Simulation summary

compound & case & theory & remark & result \\
\hline
gaseous GaCl2(NHtBu)⁻ & doublet, anion of: (tert-butylamido)dichlorogallium & ωB97X-D3(BJ) & - & stockholder (Hirshfeld) charge on Ga 0.18 e; lowest Hirshfeld partial charge on any Cl atom -0.40 e; highest Hirshfeld charge on any Cl atom -0.39 e; Hirshfeld charge on the tert-butylamido ligand -0.39 e; unpaired spin population on gallium from Hirshfeld analysis 0.69; minimum Hirshfeld spin population on any Cl atom 0.09 \\
gaseous Ga(C5Me5)⁺ & doublet, cation of: (pentamethylcyclopentadienyl)gallium & ωB97X-D3(BJ) & a structure keeps a stray imaginary mode & stockholder (Hirshfeld) charge on Ga 0.46 e; Hirshfeld charge on the pentamethylcyclopentadienyl ligand 0.54 e; unpaired spin population on gallium from Hirshfeld analysis 0.08; Hirshfeld spin population on the pentamethylcyclopentadienyl ligand 0.93 \\